Calculated properties

## thermal ALD of TaN on N-terminated ε-TaN(10-11) from TaI5, then (CH3)2NNH2, doses: 10 Pa for 2 s then 100 Pa for 10 s, with 5 s purges
a mean-field microkinetic model on rev-vdW-DF2 (worse than guessing on published processes) results
remark: this model missed its lab check; the model lacks some of a nitride's states, so a lack of growth may be false; no growth of TaN, with solid C favoured; that may be false, as this functional puts deposition too far uphill
net growth per cycle (GPC) of N at 200 °C: 0.00 atoms/nm²
net growth per cycle (GPC) of Ta at 200 °C: 0.00 atoms/nm²
net growth per cycle (GPC) of N at 300 °C: 0.00 atoms/nm²
net growth per cycle (GPC) of Ta at 300 °C: 0.00 atoms/nm²
net growth per cycle (GPC) of N at 400 °C: 0.00 atoms/nm²
net growth per cycle (GPC) of Ta at 400 °C: 0.00 atoms/nm²

## Ti(C₆H₆)₂/NH₃/H₂ thermal ALD of TiN (dosed in that order) on N/Ti-terminated TiN(100), doses: 10 Pa for 2 s then 100 Pa for 10 s then 100 Pa for 10 s, with 5 s purges
a mean-field microkinetic model on RPBE//rev-vdW-DF2 (worse than guessing on published processes) results
remark: this model missed its lab check; the model lacks some of a nitride's states, so a lack of growth may be false; growth from the precursor alone may be false; the model has no sink for the precursor's carbon, so any that stays limits growth; no growth of TiN; that may be false, as this functional puts deposition too far uphill
net growth per cycle (GPC) of N at 100 °C: 0.00 atoms/nm²
net growth per cycle (GPC) of Ti at 100 °C: 0.00 atoms/nm²
net growth per cycle (GPC) of N at 200 °C: 0.00 atoms/nm²
net growth per cycle (GPC) of Ti at 200 °C: 0.00 atoms/nm²
net growth per cycle (GPC) of N at 300 °C: 0.00 atoms/nm²
net growth per cycle (GPC) of Ti at 300 °C: 0.00 atoms/nm²